DFT results

gas-phase electron-impact dissociative ionization e + RuOF4 → RuF4⁺ + O + 2e
functional: r²SCAN-D4//ωB97X-D3(BJ)
remark: not checked against measurements; a ground state's spin is unsure
thermochemical threshold energy at 0 K: 15.19 eV

HCHO* → HCO* + H* on Pt(111)
functional: r²SCAN+rVV10//rev-vdW-DF2
remark: the same calculation in rev-vdW-DF2 missed its lab check
activation barrier from the adsorbed reactant: 0.19 eV
energy of the transition state relative to the gas-phase reactant: -0.85 eV

encounter complex of RhCl(CO)2 and N2H4 en route to the oxidative-addition product Rh(NH2)2Cl(CO)2 in the gas phase, singlet state
functional: PW6B95-D3(BJ)//ωB97X-D3(BJ)
remark: not checked against measurements
enthalpy at 298 K relative to the separated reactants: -152.2 kJ/mol

amorphous In-Zn oxide (In:Zn = 5:1), Zn atom (bonded to 4 O at 1.92 to 2.05 Å), defect-free, quenched sample 1
functional: HSE06 on r²SCAN geometries
remark: such values missed their lab check; a learned potential made the glass
quadrupole coupling C_Q of ⁶⁷Zn: 20.3 MHz

a-InZnO (In:Zn = 1:2), O atom (bonded to 3 In and 1 Zn; 2.80 Å from the defect) at an O vacancy holding two H (charge 0; as two H on metals; the missing O was bonded to 2 In and 2 Zn; nearest metals Zn at 1.9 Å, In at 2.1 Å, In at 2.2 Å, Zn at 3.0 Å and Zn at 3.3 Å)
functional: r2SCAN
remark: such values missed their lab check; a learned potential made the glass
quadrupole coupling C_Q of ¹⁷O: 2.53 MHz
field-gradient asymmetry η: 0.88

wurtzite GaN, Ga vacancy defect paired with interstitial H, charge 0, spin 1, about Cs symmetry, nucleus: Ga with 4 N at 1.88 to 1.99 Å, 3.29 Å from the atom with the most spin, mean of 2 alike
functional: r²SCAN on HSE06 geometries
remark: the isotropic part lacks core polarization; in a test radical the isotropic part was over 25% off the all-electron value
isotropic ⁶⁹Ga hyperfine coupling a: -15.5 MHz
axial ⁶⁹Ga hyperfine coupling b (A∥ = a + 2b): -0.34 MHz

methylated a-SiO2 (SiOCH model) with 2.8 Si-CH3 and 1.4 OH per nm², reaction [C4H11NSi]H* + RuO4 → [C4H11NSi]ORuO2(OH)* at a full inhibitor layer of bis(dimethylamino)dimethylsilane (bound by SiMe2(NMe2)2 + H* → SiC4H12N* + C2H7N; 0.7 per nm²), simulation cell cross-section 1.45 nm²
functional: r²SCAN+rVV10
remark: one patch of a glass that a learned potential made; the slab may have a lower form
reacting H-O distance at the transition state: 1.27 Å
reacting C-O distance at the transition state: 2.93 Å
reacting C-H distance at the transition state: 1.33 Å

CuInP2S6-type monolayer CuInP2S6, biaxial strain ε = +4%, optimized from a polar starting geometry, P↑
functional: PBEsol
remark: not checked against measurements
calculated band gap: 1.30 eV

In2O3 in the amorphous state, In atom (bonded to 6 O; to 5 O without the defect; 3.98 Å from the defect) at an O vacancy holding one H (charge -1; as H on metal; the missing O was bonded to 3 In; nearest metals In at 2.1 Å, In at 2.4 Å, In at 2.5 Å, In at 3.2 Å and In at 3.6 Å)
functional: r2SCAN
remark: such values missed their lab check, which had only other elements; a learned potential made the glass; it may ionize in a larger cell; metals trap two of the electrons, and in HSE06 such forms are almost never as stable as charge +1; includes a lasting rearrangement of the glass
quadrupole coupling C_Q of ¹¹⁵In: -298 MHz
field-gradient asymmetry η: 0.66

self-adatom on the (110) surface of face-centered cubic copper, bulk-truncated surface, enlarged supercell with 160 sites
functional: RPBE
remark: the same calculation in r2SCAN missed its lab check
migration barrier (along [-110]): 0.26 eV
migration barrier (across [-110]): 0.31 eV

transfer of one N(CH3)2 ligand from adsorbed Al(N(CH3)2)2F to the Al/Ir-terminated IrAl(110) surface to leave adsorbed Al(N(CH3)2)F
functional: rev-vdW-DF2
remark: this method puts whole depositions too far uphill
reaction energy (each species adsorbed separately): 0.15 eV

adsorbed (CH3)2NNH2 on Ni(111)
functional: rev-vdW-DF2
zero-point energy change on adsorption: 0.06 eV
net Bader charge on the adsorbate: 0.15 e
work function change on adsorption (one adsorbate per 0.85 nm²): -1.90 eV
highest harmonic wavenumber of the adsorbate: 3365 cm-1

SrTiO3 in the amorphous state, reaction Sr-O + H2O → Sr-OH + H-O of one molecule with one Sr-O bond, at one 2.41 Å bond picked for a low product, with the attacked Sr bonded to 7 O, and the leaving O to 1 Ti and 3 Sr at angles of 98°, 112° and 116° to the bond
functional: r²SCAN+rVV10
remark: not checked against measurements; a learned potential made the glass; other bonds change too; the search is unsure in glasses with a metal
energy of the molecule beside the bond before it reacts (relative to the free gas and the empty glass): -1.22 eV

a-InGaZnO4 (6.9 OH/nm²), band of the bend of OH bonded to Ga and In (the 2nd highest in wavenumber of 3 such; one mode per cell), supercell cross-section 1.2 nm²
functional: r²SCAN+rVV10
remark: not checked against measurements; one small patch, and a learned potential made the glass
infrared intensity (per cell, field normal to the surface): 9.7 km/mol

rhombohedral LaAlO3, Ge on the Al site, charge-state-specific ground-state geometry
functional: HSE06
remark: rough, as the host's stress is far from linear; not checked against measurements
change in formation energy at a hydrostatic volume change of -1.5% (charge +1, Fermi level at the valence band top): 32 meV
change in formation energy at a hydrostatic volume change of +1.5% (charge +1, Fermi level at the valence band top): -30 meV
change in formation energy at -2% biaxial strain in the (001) plane (charge +1, Fermi level at the valence band top): 96 meV
change in formation energy at +2% biaxial strain in the (001) plane (charge +1, Fermi level at the valence band top): 20 meV
change in formation energy at -1% strain under uniaxial stress along [100] (charge +1, Fermi level at the valence band top): 84 meV
change in formation energy at +1% strain under uniaxial stress along [100] (charge +1, Fermi level at the valence band top): 24 meV

polar o-Hf0.5Zr0.5O2 with 6.25% of the cations replaced by Pb and 3.12% of the O sites left vacant as compensation, no applied stress, random alloy modelled by one Hf15Zr15Pb2O62 SQS, single-domain, axis convention: 1 the longest axis, 3 parallel to P on the fluorite-referenced branch
functional: LDA
remark: not checked against measurements
piezoelectric constant d33: -2.9 pm/V
piezoelectric constant d31: -1.2 pm/V
piezoelectric constant d32: -3.5 pm/V
piezoelectric constant d15: -1.6 pm/V
piezoelectric constant d24: 7.9 pm/V
piezoelectric constant d33,f of a clamped film (along c): -4.49 pm/V

gaseous NiCl2, 10 Pa in 100 Pa of N2
functional: unimolecular rate theory on PBE0-D3(BJ)
remark: the same calculation in ωB97M-V missed its lab check on main-group rates; the vapour is mostly oligomers, which may decompose faster; faster routes may be missing
log10 of an upper bound on the total one-step unimolecular decomposition rate by way of monomers in s⁻¹ (100 °C): -44.2
log10 of an upper bound on the total one-step unimolecular decomposition rate by way of monomers in s⁻¹ (200 °C): -31.4
log10 of an upper bound on the total one-step unimolecular decomposition rate by way of monomers in s⁻¹ (300 °C): -23.2
log10 of an upper bound on the total one-step unimolecular decomposition rate by way of monomers in s⁻¹ (400 °C): -17.9

gas-phase dissociative ionization e⁻ + CrCp2 → CrCp + Cp⁺ + 2 e⁻
functional: PBE0-D3(BJ)//ωB97X-D3(BJ)
remark: not checked against measurements
thermochemical threshold energy at 0 K: 11.96 eV

isolated Bi atom on substrate-free 1T-HfSe2 single layer with a cross-layer Se vacancy pair on nearest-neighbour top and bottom sites
functional: r²SCAN+rVV10
remark: this method missed its lab check; may not be converged; the empty opening is metastable
binding energy (at its deepest site, against the free atom, positive if bound): 3.88 eV
energy relative to the free atom (at the transition state for passing through): -2.09 eV
energy relative to bulk Bi (at its deepest site): -1.34 eV
energy relative to bulk Bi (at the transition state for passing through): 0.45 eV
energy relative to an adatom on the pristine sheet (at its deepest site): -3.62 eV
energy relative to an adatom on the pristine sheet (at the transition state for passing through): -1.83 eV

thermal ALD cycle WBr5 → purge → SiHCl3 → purge → H2 → purge for WSi2 on Si-terminated WSi2(112) of the tetragonal phase, doses: 10 Pa for 2 s then 100 Pa for 10 s then 100 Pa for 10 s, with 5 s purges
functional: a mean-field microkinetic model on optB88-vdW//rev-vdW-DF2 (worse than guessing on published processes)
remark: this model missed its lab check; growth from the precursor alone may be false; some by-products' volatility is assumed; saturation is unsure, as dense layers rebuild the surface; no growth of WSi2; that may be false, as this functional puts deposition too far uphill
net Si growth per cycle (100 °C): 0.00 atoms/nm²
net W growth per cycle (100 °C): 0.00 atoms/nm²

electron-impact fragmentation of Ru(CO)2(NH3) gas into the anion Ru(CO)2⁻ and the cation NH3⁺
functional: CCSD(T)//ωB97X-D3(BJ)
remark: not checked against measurements
thermochemical threshold energy at 0 K: 10.30 eV

baddeleyite-type HfO2, interstitial H paired with the O self-interstitial, charge +1, at a 3-fold site of O, C1 symmetry, local vibrational mode: the 3rd highest of 4, mainly a stretch of O-O
functional: PBEsol at r²SCAN's lattice
remark: its lab check passed, but had no case like this
harmonic wavenumber: 874 cm-1

gas-phase dissociative ionization e⁻ + Ti(NMe2)(OH)2 → Ti(OH)2 + NMe2⁺ + 2 e⁻
functional: ωB97M-V//ωB97X-D3(BJ)
remark: not checked against measurements; unsure, as CCSD(T) disagrees; a ground state's spin is unsure; the ion is taken intact, though it has a lower isomer
thermochemical threshold energy at 0 K: 12.29 eV

a Si dangling bond (backed by two Si and one O) with P in place of the Si near the interface of HfO2/SiO2 on Si(001), 0.6 Å into the Si from interface 1, the upper (001) face of Si against SiO2
functional: HSE06
remark: one site in one model; one charge is only metastable; this method missed its lab check
transition level above valence band of Si (+1/0): -0.35 eV

bare Mo(110), MoO2Br2 adsorbed on a full inhibitor layer of aniline (bound by aniline → C6H6N* + ½ H2; 2.6 per nm²), less one molecule per cell,, 1.54 nm² cell, gas at 10 Pa
functional: transition-state theory on rev-vdW-DF2//r²SCAN+rVV10
remark: not checked against measurements; its electronic state is in doubt; with estimated vibrations
log10 of the equilibrium fractional coverage by the intact molecule, ignoring reactions (400 °C): 0.0

the asymmetric 45.0° tilt grain boundary about [110], (-2 2 7)/(-5 5 3) in CsCl-type NiAl
functional: PBEsol + Landauer transport
remark: the same calculation in r2SCAN missed its lab check on pure metals' clean boundaries
specific resistance: 0.823 fΩ m²
mean electron reflection probability (incident from the (-2 2 7) grain): 44.5 %
mean electron reflection probability (incident from the (-5 5 3) grain): 47.7 %
Landauer conductance per area: 0.5603 ×10¹⁵ S/m²

3-cation-layer free-standing (0001) slab of hexagonal wurtzite ZnO (P63mc), bare, faces named by its polarization as cut
functional: r²SCAN+rVV10
remark: not checked against measurements; the film left that phase as it relaxed, and what it became depends on the search
excess energy per surface area (mean of both faces, relative to the crystal): 1.187 J/m²
energy relative to the bulk wurtzite (P63mc) phase: 446.3 meV per cation
vacuum level at the polarization's positive face minus that at its negative face: -0.01 eV

SiI4 adsorbed on bare TiN(100), coverage 0.86 per nm², intact
functional: rev-vdW-DF2
remark: the same calculation in r2SCAN+rVV10 missed its lab check; partly dissociated, with a bond stretched by over 18%; at best metastable, as a reacted form is lower in r2SCAN+rVV10
adsorption energy (negative if bound): -3.17 eV

bare RuAl(110) surface, O atom (in C2CoNO3; bonded to C, and to Ru of the surface) of reacted Co(CO)3(NO) (split into C2CoNO3 (on Al and Ru) and CO (on Ru)), areal coverage of 1.00 per square nanometer
functional: r²SCAN on r²SCAN+rVV10 geometries
remark: other products may be lower
Bader charge of O (ground state): -1.13 e
Bader charge of O (with the core hole, counting its charge): -0.76 e
adsorbate's gain of Bader electrons with the core hole (which overstates the charge transfer): 0.91

gas-phase reaction SiI(CH3)3 → Si(CH2)(CH3)2 + HI
functional: PBE0-D3(BJ)//ωB97M-V
remark: the same calculation in ωB97M-V missed its lab check on main-group barriers; the saddle lies below the separated products
activation enthalpy at 298 K (one step): 279.7 kJ/mol

lateral S divacancy within one S sublayer of unsupported monolayer 2H-MoS2
functional: dielectric-dependent range-separated hybrid r²SCAN
remark: such values missed their lab check
transition level above valence band (-1/-2): 2.86 eV
transition level below conduction band (-1/-2): -0.10 eV
transition level relative to the vacuum level (-1/-2): -3.80 eV

aqueous cleavage of the Si-O bond of Si(OSi(OH)3)2(OH)-OSi(OH)3 (a cluster model of SiO2) by HF, 1 M etchant, 3 more waters treated explicitly, associative channel
functional: LC-ωPBE-D3(BJ)/SMD//B3LYP-D4
remark: this method missed its lab check
Gibbs energy barrier at 25 °C (largest rise from the reactants or any minimum reached first): 63.6 kJ/mol
log10 of the Eyring rate per bond in s⁻¹ (25 °C, 1 mol/L of etchant): 1.7